First-principles data

Formula	Symmetry	System	Method	Result
HfCoGa	P-62m	(10-10) surface, ending in half a plane of Ga over HfCoGa and, on the other side, ending in half a plane of Ga over Co	r2SCAN	average surface energy 2.21 J/m²; mean surface stress (fxx + fyy)/2 (tension positive) 1.6 N/m
Ir3Ba2O10 (20-1) surface	C2/m	top layer Ba (out of BaO2), then 2 O and, on the other side, top layer 2 O (out of BaO2), then 2 Ir	r2SCAN	average surface energy 1.04 J/m²; mean surface stress (fxx + fyy)/2 (tension positive) 0.5 N/m
Cu2GeSe3	Cc	(001) surface, ending in 2 Cu over Ge and, on the other side, ending in 3 Se over Ge	r2SCAN	average surface energy 0.35 J/m²; mean surface stress (fxx + fyy)/2 (tension positive) 0.5 N/m
Mg5CrRh6	Immm	(101) surface, ending in 2 Rh over 2 Mg, 2 Rh and MgCr and, on the other side, ending in 2 Mg over 2 Rh and MgCr	r2SCAN	average surface energy 1.88 J/m²; mean surface stress (fxx + fyy)/2 (tension positive) 1.3 N/m
Sn4Rh (10-10) surface	P3_121	top layer Sn, then Rh and, on the other side, top layer Sn, then Sn and RhSn2	r2SCAN	average surface energy 0.76 J/m²; mean surface stress (fxx + fyy)/2 (tension positive) 0.7 N/m
Sc4PtAg2In	R-3m	(10-11) surface, ending in In over Sc and, on the other side, ending in Sc over Ag, Sc and Pt	r2SCAN	average surface energy 1.43 J/m²; mean surface stress (fxx + fyy)/2 (tension positive) 1.2 N/m
Rh3Mg2Sb2 (10-11) surface	R3m	top layer Sb, then Rh, Mg, Rh, Sb and Rh and, on the other side, top layer Mg, then Rh, Sb, Rh, Mg and Rh	r2SCAN	average surface energy 1.28 J/m²; mean surface stress (fxx + fyy)/2 (tension positive) 1.1 N/m
Ca4Pt3Au	P4/mmm	(101) surface, ending in PtAu over 2 Ca and, on the other side, ending in 2 Ca over 2 Pt	r2SCAN	average surface energy 0.99 J/m²; mean surface stress (fxx + fyy)/2 (tension positive) 1.4 N/m
ZrNi2	Fd-3m	(110) surface, ending in Ni over ZrNi and, on the other side, ending in ZrNi over Ni	r2SCAN	average surface energy 2.23 J/m²; mean surface stress (fxx + fyy)/2 (tension positive) 1.0 N/m
LaPd4In2	I4/mmm	(001) surface, ending in 2 In over LaPd4 and, on the other side, ending in LaPd4 over 2 In	r2SCAN	average surface energy 1.18 J/m²; mean surface stress (fxx + fyy)/2 (tension positive) 0.6 N/m
GaMnCa2O5 (100) surface	Ima2	top layer O, then Mn and, on the other side, top layer Ca, then O	r2SCAN	average surface energy 1.72 J/m²; mean surface stress (fxx + fyy)/2 (tension positive) 1.5 N/m
Al12AuY4 (110) surface	Im-3m	top layer half a layer of Al, then 2 Al and Y2Al2 and, on the other side, top layer half a layer of Al, then Y2AuAl2	r2SCAN	average surface energy 1.30 J/m²; mean surface stress (fxx + fyy)/2 (tension positive) 1.1 N/m
Ba4Sb2SiSe11 (010) surface	Cmc2_1	top layer Se, then Se and, on the other side, top layer Si, then 2 Se and Se	r²SCAN+rVV10	average surface energy 0.49 J/m²; mean surface stress (fxx + fyy)/2 (tension positive) 0.5 N/m
AuMgCa4 (111) surface	F-43m	top layer 3 Ca, then Mg and, on the other side, top layer 3 Ca, then Mg3Au	r2SCAN	average surface energy 0.61 J/m²; mean surface stress (fxx + fyy)/2 (tension positive) 0.5 N/m
Pt2HoSi (010) surface	Pnma	top layer half a layer of Pt, then Pt and, on the other side, top layer half a layer of Pt, then HoSi	r2SCAN	average surface energy 1.93 J/m²; mean surface stress (fxx + fyy)/2 (tension positive) -0.1 N/m
Rh8Zn5B4	Cmmm	(010) surface, ending in 3 Zn over 2 Rh and, on the other side, ending in 2 Rh over Rh	r2SCAN	average surface energy 1.85 J/m²; mean surface stress (fxx + fyy)/2 (tension positive) 0.9 N/m
InPd2La (0001) surface	P6_3/mmc	top layer half a layer of Pd, then In and, on the other side, top layer half a layer of Pd, then La	r2SCAN	average surface energy 1.13 J/m²; mean surface stress (fxx + fyy)/2 (tension positive) 0.8 N/m
CrH2 (110) surface	I4/mmm	top layer 2 H, then Cr and, on the other side, top layer Cr, then 2 H	r2SCAN	average surface energy 1.81 J/m²; mean surface stress (fxx + fyy)/2 (tension positive) 1.3 N/m
ordered InAs0.25P0.75 (010) surface	Amm2	top layer In2AsP, then In2P2 and, on the other side, top layer In2P2, then In2AsP	r²SCAN+rVV10	average surface energy 0.80 J/m²; mean surface stress (fxx + fyy)/2 (tension positive) 0.5 N/m
Ga2Ta (010) surface	Cmcm	top layer 2 Ga, then Ta and, on the other side, top layer Ta, then Ga	r2SCAN	average surface energy 1.62 J/m²; mean surface stress (fxx + fyy)/2 (tension positive) -0.1 N/m
NiSi3P3	P21	(100) surface, ending in half a plane of Si over 2 P and, on the other side, ending in half a plane of Si over SiP	r2SCAN	average surface energy 0.88 J/m²; mean surface stress (fxx + fyy)/2 (tension positive) 3.2 N/m
Mn3Sr2As2O2 (001) surface	I4/mmm	top layer half a layer of Sr, then As and, on the other side, top layer half a layer of Sr, then MnO2	r2SCAN	average surface energy 0.98 J/m²; mean surface stress (fxx + fyy)/2 (tension positive) 0.2 N/m
ZrSc4O (001) surface	C2/c	top layer Zr, then Sc and, on the other side, top layer Sc, then Sc and O	r2SCAN	average surface energy 1.54 J/m²; mean surface stress (fxx + fyy)/2 (tension positive) 1.0 N/m
Bi3Ba6O (221) surface	Cmc2_1	top layer Ba, then Ba and Ba and, on the other side, top layer 2 Ba, then Ba	r²SCAN+rVV10	average surface energy 0.42 J/m²; mean surface stress (fxx + fyy)/2 (tension positive) 0.4 N/m
RhCoBaGe2 (101) surface	I-4m2	top layer Ge, then Rh and, on the other side, top layer Ge, then Co	r2SCAN	average surface energy 1.14 J/m²; mean surface stress (fxx + fyy)/2 (tension positive) 0.3 N/m
ordered W0.25Mo0.75SeS (0001) surface	P3m1	top layer Se, then Mo, Se, Se, Mo, Se, S and W and, on the other side, top layer S, then Mo, S and S	r²SCAN+rVV10	average surface energy 0.20 J/m²; cleavage energy per unit area 24.9 meV Å⁻²; mean surface stress (fxx + fyy)/2 (tension positive) 0.0 N/m
MoMg3N4 (001) surface	Pmn2_1	top layer 3 N, then Mg3Mo and, on the other side, top layer N, then Mg3Mo	r2SCAN	average surface energy 1.73 J/m²; mean surface stress (fxx + fyy)/2 (tension positive) -1.3 N/m
Sr2FeRuO6	C2/m	(20-1) surface, ending in half a plane of Fe over SrO2 and, on the other side, ending in half a plane of Fe over O	r²SCAN+U	average surface energy 1.46 J/m²; E − E_VBM of occupied surface states 0.55 eV; mean surface stress (fxx + fyy)/2 (tension positive) -1.1 N/m
Pt7Co (110) surface	Fm-3m	top layer CoPt3, then 4 Pt and, on the other side, top layer 4 Pt, then CoPt3	r2SCAN	average surface energy 2.11 J/m²; mean surface stress (fxx + fyy)/2 (tension positive) 2.1 N/m
LuCuIn	P-62m	(10-10) surface, ending in In over Cu and, on the other side, ending in LuCuIn over In	r2SCAN	average surface energy 1.46 J/m²; mean surface stress (fxx + fyy)/2 (tension positive) 1.0 N/m
NbYBa2O6 (100) surface	Fm-3m	top layer O, then 2 Ba and, on the other side, top layer YNbO4, then O	r2SCAN	average surface energy 1.08 J/m²; E − E_VBM of occupied surface states 0.64 eV; unoccupied surface-state position below the conduction band edge 0.17 eV; mean surface stress (fxx + fyy)/2 (tension positive) 1.6 N/m
Sn3Zr5N (10-11) surface	P6_3/mcm	top layer ZrSn, then ZrSn and ZrSn and, on the other side, top layer Zr, then N	r2SCAN	average surface energy 1.58 J/m²; mean surface stress (fxx + fyy)/2 (tension positive) 1.6 N/m